First-principles data

With DFT-PBEsol, we obtain for polar orthorhombic (Pca21) ZrO2 with Lu on 3.12% of the cation sites and Ta on 3.12% of the cation sites (stress-free, one quasi-random Zr30LuTaO64 cell, uniform polarization reversal with oxygen crossing the cation planes, through Pbcm) (remark: the same calculation in r2SCAN+rVV10 missed its lab check; real films switch at far lower fields) an intrinsic coercive field for forward switching, from the steepest slope of the energy path of 14.7 MV/cm and an intrinsic coercive field for backward switching, from the steepest slope of the energy path of 14.9 MV/cm. With DFT-PBEsol, we obtain for Mg-substituted wurtzite Al₀.₆₇Sc₀.₃₃N, 6.25% on cation sites, with 2.08% of N sites vacant to compensate (zero pressure, single Al₂₉Sc₁₆Mg₃N₄₇ SQS realization, uniform (no nucleation or domain walls) switching through the layered hexagonal structure) (remark: the same calculation in r2SCAN+rVV10 missed its lab check; real films switch at far lower fields) an intrinsic coercive field for forward switching, from the steepest slope of the energy path of 7.4 MV/cm and an intrinsic coercive field for backward switching, from the steepest slope of the energy path of 6.6 MV/cm. With r²SCAN+rVV10, we obtain for Ge-doped polar orthorhombic ZrO₂ (Pca2₁) with Ge on 6.25% of cation sites (ε = 0% (biaxial), (111) film, Zr₃₀Ge₂O₆₄ SQS supercell, uniform P reversal along the tetragonal-mediated path) (remark: this method missed its lab check; real films switch at far lower fields) an intrinsic coercive field for forward switching, from the steepest slope of the energy path of 9.4 MV/cm and an intrinsic coercive field for backward switching, from the steepest slope of the energy path of 7.5 MV/cm. With r²SCAN+rVV10, we obtain for Ca-Hf co-doped wurtzite GaN with 4.17% Ca and 4.17% Hf on the cation sites (zero pressure, single Ga₄₄Ca₂Hf₂N₄₈ SQS realization, uniform (no nucleation or domain walls) switching through the layered hexagonal structure) (remark: this method missed its lab check; real films switch at far lower fields) an intrinsic coercive field for forward switching, from the steepest slope of the energy path of 35.9 MV/cm and an intrinsic coercive field for backward switching, from the steepest slope of the energy path of 34.9 MV/cm. With DFT (r2SCAN), we obtain for calcium-doped ZrO₂ in the polar Pca2_1 phase, Ca on 3.12% of cation sites with compensating V_O on 1.56% of O sites (ε = 0% (biaxial), (001) film, Zr₃₁CaO₆₃ SQS supercell, uniform P reversal along the tetragonal-mediated path) (remark: the same calculation in r2SCAN+rVV10 missed its lab check; real films switch at far lower fields) an intrinsic coercive field for forward switching, from the steepest slope of the energy path of 7.8 MV/cm and an intrinsic coercive field for backward switching, from the steepest slope of the energy path of 5.8 MV/cm. With r²SCAN+rVV10, we obtain for polar orthorhombic (Pca21) ZrO2 with Mg on 3.12% of the cation sites and compensating vacancies on 1.56% of the O sites ((111) film at 0% biaxial strain, one quasi-random Zr31MgO63 cell, uniform polarization reversal with oxygen crossing the cation planes, through Pbcm) (remark: this method missed its lab check; real films switch at far lower fields) an intrinsic coercive field for forward switching, from the steepest slope of the energy path of 14.1 MV/cm and an intrinsic coercive field for backward switching, from the steepest slope of the energy path of 13.6 MV/cm. Calculations on indium-doped HfO₂ in the polar Pca2_1 phase, In on 12.5% of cation sites with compensating V_O on 3.12% of O sites (zero stress, single Hf₂₈In₄O₆₂ SQS, homogeneous polarization switching via the tetragonal phase) with DFT (r2SCAN) (remark: the same calculation in r2SCAN+rVV10 missed its lab check; the tetragonal structure is no minimum here, so the path may pass by others; real films switch at far lower fields) yield an intrinsic coercive field for forward switching, from the steepest slope of the energy path of 14.3 MV/cm and an intrinsic coercive field for backward switching, from the steepest slope of the energy path of 8.2 MV/cm. With DFT (r2SCAN), we obtain for polar orthorhombic (Pca21) HfO2 with Nb on 6.25% of the cation sites and N on 3.12% of the anion sites (stress-free, one quasi-random Hf30Nb2O62N2 cell, uniform polarization reversal through the tetragonal structure) (remark: the same calculation in r2SCAN+rVV10 missed its lab check; the tetragonal structure is distorted; real films switch at far lower fields) an intrinsic coercive field for forward switching, from the steepest slope of the energy path of 15.8 MV/cm and an intrinsic coercive field for backward switching, from the steepest slope of the energy path of 18.8 MV/cm.